Computed values

cobalt tin fluoride (CoSnF6) (I4/m), no spin
functional: r²SCAN
density of states within about 0.4 eV of the Fermi level: 0.284 states/eV per atom
energy relative to the ferromagnetic start: 1279 meV per Co atom

intermetallic CrPt9Ag2 (P4/mmm), no spin
functional: GGA-PBEsol
density of states within about 0.4 eV of the Fermi level: 1.154 states/eV per atom
energy relative to the ferromagnetic start: 319.0 meV per Cr atom

intermetallic Fe3Co2Ni7 (C2), +1% biaxial strain in the (001) plane
functional: GGA-PBEsol
density of states within about 0.4 eV of the Fermi level: 0.850 states/eV per atom
spin polarisation near the Fermi level: -50.45 %
largest spin moment on one atom: 2.772 μB
energy relative to the unstrained cell: 3.099 meV/atom
mean in-plane stress, positive in tension: 4.447 GPa

PtSiGe (P42/mmc)
functional: GGA-PBEsol
density of states within about 0.4 eV of the Fermi level: 0.360 states/eV per atom
energy relative to the P4/nmm order: 36.84 meV/atom

plutonium ruthenium boride (PuRuB4) (Cmmm)
functional: LDA
remark: not the ground state
density of states within about 0.4 eV of the Fermi level: 0.928 states/eV per atom
spin polarisation near the Fermi level: 67.96 %
largest spin moment on one atom: 4.393 μB

CrIn2Se2S2 (Imma), no spin
functional: vdW-DF2
density of states within about 0.4 eV of the Fermi level: 0.853 states/eV per atom

Zr (Fm-3m)
functional: N12
density of states within about 0.4 eV of the Fermi level: 1.434 states/eV per atom
highest zone-centre vibration of the computed cell: 254.7 cm⁻¹

triiron boride (Pnma), +1% uniaxial strain along [001]
functional: r²SCAN
density of states within about 0.4 eV of the Fermi level: 0.566 states/eV per atom
spin polarisation near the Fermi level: -46.33 %
largest spin moment on one atom: 2.574 μB

In6NSb2PAs2 (Cm), +2.4% biaxial strain in the (001) plane, other dimensions held
functional: r²SCAN
density of states within about 0.4 eV of the Fermi level: 0.122 states/eV per atom
energy relative to the unstrained cell: 12.33 meV/atom
mean in-plane stress, positive in tension: 2.844 GPa

HfNb11 (Immm)
functional: r²SCAN
density of states within about 0.4 eV of the Fermi level: 1.360 states/eV per atom

HfTaTeSSe2 (Pm), +1.2% biaxial strain in the (001) plane
functional: HSE
density of states within about 0.4 eV of the Fermi level: 0.376 states/eV per atom

intermetallic FeNi5Al (P4/mmm)
functional: PBEsol+SOC
remark: not the ground state
density of states within about 0.4 eV of the Fermi level: 1.203 states/eV per atom
largest spin moment on one atom: 2.688 μB
largest orbital moment on one atom, in size: 0.064 μB

intermetallic V15Ta (Cmmm)
functional: r2SCAN-L
density of states within about 0.4 eV of the Fermi level: 1.647 states/eV per atom

NbS2 (Pa-3)
functional: r²SCAN
density of states within about 0.4 eV of the Fermi level: 0.896 states/eV per atom

chromium indium telluride (Cr4InTe8) (F-43m), spins tetrahedral
functional: WC
density of states within about 0.4 eV of the Fermi level: 0.433 states/eV per atom
largest spin moment on one atom: 2.748 μB
energy relative to the parallel start: 74.50 meV per Cr atom

NbMo3S4Se4 (P-6m2)
functional: v2-sregTM
density of states within about 0.4 eV of the Fermi level: 0.220 states/eV per atom

intermetallic CoPtAl2 (R3)
functional: HSE
density of states within about 0.4 eV of the Fermi level: 0.399 states/eV per atom

La4BiAs2Te (Cmmm)
functional: r²SCAN
density of states within about 0.4 eV of the Fermi level: 0.306 states/eV per atom
energy relative to the P2/m order: 66.68 meV/atom

NaBa3Ta2O9 (P-3m1)
functional: HSE
density of states within about 0.4 eV of the Fermi level: 0.500 states/eV per atom

Ti2AsPSe8 (C2/m), -3.6% biaxial strain in the (001) plane, other dimensions held
functional: rev-vdW-DF2
density of states within about 0.4 eV of the Fermi level: 0.373 states/eV per atom
energy relative to the unstrained cell: 19.70 meV/atom
mean in-plane stress, positive in tension: -4.370 GPa

Zn5SnSe4Te2 (Pmm2)
functional: r²SCAN
density of states within about 0.4 eV of the Fermi level: 0.258 states/eV per atom

C12H12Cl4AuN2 (P-1), at 1.5 GPa
functional: r²SCAN
density of states within about 0.4 eV of the Fermi level: 0.108 states/eV per atom

intermetallic V10Ru (C2/m)
functional: r²SCAN
density of states within about 0.4 eV of the Fermi level: 1.242 states/eV per atom

W6Mo3Cr3C7N5 (P1), +1% biaxial strain in the (001) plane, other dimensions held
functional: HSE
density of states within about 0.4 eV of the Fermi level: 0.268 states/eV per atom
energy relative to the unstrained cell: 5.321 meV/atom
mean in-plane stress, positive in tension: 8.750 GPa